With SevenNet-l3i5 (machine-learned potential), we obtain for a neutral Ti vacancy in TiTaNi4 [F-43m] (24-atom cell, from the pure elements) an E$_{form}$ of 2.27 eV.
With revTPSS, we obtain for RuB2 [Pmmn] a D(E) averaged from about 0.4 eV below to about 0.4 eV above E$_F$ of 0.245 states/eV per atom.
Calculations on the (110) surface of MnAu$_4$ [I4/m, #87] (4.6 Å film) with r2SCAN yield a D(E) averaged from about 0.2 eV below to about 0.2 eV above E$_F$ of 0.311 states/eV per atom, an electron spin polarization in an energy window around E$_F$ of -6.90 % and a maximum local spin moment of 4.235 μ_B.
Calculations on the (110) surface of zircon-type yttrium orthophosphate (4.9 Å film) with PBE0 yield a valence band maximum below the vacuum level of 8.88 eV.
With PBE, we obtain for ordered Ga$_{0.5}$Al$_{0.5}$N [P3m1, #156] (under +2% of biaxial strain in the (0001) plane) a length of lattice vector a of 3.237 Å and a unit-cell edge length c of 10.17 Å.
With LDA, we obtain for the (11$\bar{2}$0) surface of ordered MgS$_{0.5}$Se$_{0.5}$ [R3m, #160] (18.2 Å film) an E$_{vac}$ − E$_{CBM}$ of 3.62 eV.
Calculations on the neutral O self-interstitial in ordered InGa$_{0.5}$Al$_{0.5}$O$_3$ [P$\bar{6}$m2, #187] (30-atom cell, from the pure elements) with MACE-MPA-0 (machine-learned potential) yield an E$_{form}$ of 1.57 eV.
Calculations on a substitutional Cu impurity at the Mn site in MnAu [Pm$\bar{3}$m, #221] (1 in 16) with MACE-MPA-0 (machine-learned potential) (remark: not the ground state) yield an energy of substitution of -0.07 eV.